Simulation summary

Compound  System  Theory  Remark  Result
P-substituted ZnSe (F-43m, Se-site dopant fraction 6.25%, dopant concentration 1.4×10²¹ cm⁻³)  periodic array of neutral dopants, at the undoped r2SCAN lattice, no spin-orbit coupling  LAK on r²SCAN geometries  the same calculation in HSE06 missed its lab check  calculated energy gap change of the dopant-free host with an equal number of holes in a homogeneous neutralizing background 0.025 eV; shift of the absorption edge to higher energy in the dopant-free host with the same number of holes in jellium 0.437 eV; conductivity effective mass of the undoped host with an equal hole concentration in jellium 0.747 m_0; ħω_p (unscreened, undoped host with jellium background, equal hole density) 1.59 eV
rocksalt magnesium monoxide  complex formed by a N-for-O substitution and a Ga-for-Mg substitution, charge +1, spin 1/2, about C2v symmetry, nucleus: N with 1 Ga at 1.99 Å and 5 Mg at 2.17 to 2.22 Å, part of the defect and with the most spin  HSE06  -  isotropic part of the nitrogen-14 hyperfine tensor 14.9 MHz; ¹⁴N anisotropic hyperfine constant b (A∥ = a + 2b) 36.1 MHz; ¹⁴N quadrupole coupling constant e²qQ/h 6.15 MHz; quadrupolar asymmetry parameter ηQ 0.38; Voronoi spin population of the atom 0.786 electrons; PAW-sphere s spin population of the atom 0.016 electrons
uncoated beta-Ga2O3(010)  ordered monolayer of the sulfonic acid C6H6O3S (R-SO3H → RSO3* + H*, R = phenyl, H* on a surface anion)  optB88-vdW on rev-vdW-DF2 geometries  not checked against measurements; the uncoated surface has a lower, rebuilt form; a small difference, which magnifies errors  energy change per molecule added on taking the packing density from 1.46 to 2.91 per nm² (negative if energy is released) -2.8 eV; energy change per molecule added on taking the packing density from 2.91 to 4.37 per nm² (negative if energy is released) -2.4 eV
amorphous InGaZnO_x (In/Ga/Zn molar ratio 1/2/1)  O atom (bonded to 1 In, 1 Ga and 2 Zn; 3.00 Å from the defect) at an O vacancy (charge 0; the missing O was bonded to 2 In and 1 Ga; nearest metals Zn at 1.5 Å, Ga at 1.8 Å, In at 2.2 Å, In at 2.4 Å and In at 3.7 Å)  r2SCAN  not checked against measurements; a learned potential made the glass; with the core hole its sign may differ  initial-state chemical shift of the O 1s binding energy from its mean in the defect-free film 0.21 eV; initial-state chemical shift of the O 1s XPS binding energy from the same atom's defect-free value 0.03 eV